DFT-PBE gives Hf$_3$O$_8$Sn [No. 25] an E$_{form}$ of -3.00 eV per atom. DFT-PBE predicts that Pb$_6$SSe$_2$Te$_3$ [No. 12] (remark: doubtful: it includes the strain energy of another functional's geometry) has an E$_{form}$ of -0.45 eV per atom. SCAN gives C7Si5 [P3m1] (remark: doubtful: it includes the strain energy of another functional's geometry) an E$_{form}$ of 0.51 eV per atom. DFT-PBE gives In4Ga2P3Sb3 [Cm] (remark: doubtful: it includes the strain energy of another functional's geometry) an E$_{form}$ of -0.15 eV per atom. DFT-PBEsol predicts that CdIn2GeO6 [P-6m2] has an E$_{form}$ of -1.35 eV per atom. DFT-PBE gives In$_4$NP$_3$ [No. 160] an E$_{form}$ of -0.03 eV per atom. RPBE gives B$_2$CoFe [No. 31] (remark: doubtful: it includes the strain energy of another functional's geometry) an E$_{form}$ of -0.30 eV per atom. DFT-r2SCAN predicts that N$_3$RuTa$_2$ [No. 189] has an E$_{form}$ of -0.88 eV per atom. DFT-PBE predicts that BrCl$_3$LiNa$_3$ [No. 44] has an E$_{form}$ of -1.73 eV per atom. PET-OMAD-S (machine-learned potential) gives MoRu$_2$ [No. 164] an E$_{form}$ of 0.26 eV per atom. PBE+D3(BJ) predicts that MgP$_2$Si [No. 33] has an E$_{form}$ of -0.41 eV per atom. PET-OMAD-S (machine-learned potential) gives AgAs$_3$Cu$_4$S$_4$ [No. 6] an E$_{form}$ of -0.11 eV per atom. DFT-PBE gives K2Ni3SiAs4 [C222] an E$_{form}$ of -0.32 eV per atom. DFT-PBEsol gives CoGePd$_3$Si$_3$ [No. 6] an E$_{form}$ of -0.54 eV per atom. DFT-PBEsol predicts that AuH$_2$NaO$_2$ [No. 6] has an E$_{form}$ of -0.70 eV per atom. DFT-r2SCAN gives B$_2$Co$_3$Hf [No. 191] an E$_{form}$ of -0.50 eV per atom. PW91 gives erniggliite (As$_2$S$_6$SnTl$_2$) an E$_{form}$ of -0.32 eV per atom. PET-OMat-S (machine-learned potential) predicts that AgGaSeTe [No. 160] (remark: doubtful: it includes the strain energy of another functional's geometry) has an E$_{form}$ of -0.04 eV per atom. PET-OMat-S (machine-learned potential) gives PtSiTi [No. 216] an E$_{form}$ of -0.62 eV per atom. vdW-DF-C09 gives O$_4$TiW [No. 119] an E$_{form}$ of -2.67 eV per atom. DFT-PBE predicts that LiPS3 [C2/m] has an E$_{form}$ of -0.58 eV per atom. MACE-MPA-0 (machine-learned potential) gives HfReS$_2$Se$_2$ [No. 156] (remark: doubtful: it includes the strain energy of another functional's geometry) an E$_{form}$ of -0.71 eV per atom. DFT (LDA) gives BaGa2O4 [Cc] (remark: doubtful: it includes the strain energy of another functional's geometry) an E$_{form}$ of -2.41 eV per atom. DFT-PBEsol gives an ultrathin sheet of PbSe$_2$Te$_2$Ti an E$_{form}$ of -0.43 eV per atom. DFT (LDA) predicts that HfO$_6$Sr$_2$Zr [No. 123] (remark: doubtful: it includes the strain energy of another functional's geometry) has an E$_{form}$ of -3.69 eV per atom. DFT-PBE predicts that Ni$_2$PtSi$_8$Ti [No. 65] (remark: doubtful: it includes the strain energy of another functional's geometry) has an E$_{form}$ of -0.26 eV per atom. rev-vdW-DF2 gives C$_4$Ge$_2$Nb$_3$Sn$_3$ [No. 156] an E$_{form}$ of 0.42 eV per atom. WC gives LuO$_7$ScSi$_2$ [No. 5] (remark: doubtful: it includes the strain energy of another functional's geometry) an E$_{form}$ of -3.27 eV per atom. MACE-MPA-0 (machine-learned potential) predicts that PbSSeSn [No. 38] (remark: doubtful: it includes the strain energy of another functional's geometry) has an E$_{form}$ of -0.44 eV per atom. BLYP gives Cl$_3$F$_3$Lu$_2$ [No. 187] (remark: doubtful: it includes the strain energy of another functional's geometry) an E$_{form}$ of -2.76 eV per atom. TPSS predicts that cubic perovskite O$_3$PbSn has an E$_{form}$ of -1.43 eV per atom. DFT-r2SCAN predicts that an ultrathin sheet of As$_2$Se$_3$ (remark: doubtful: it includes the strain energy of another functional's geometry) has an E$_{form}$ of -0.02 eV per atom.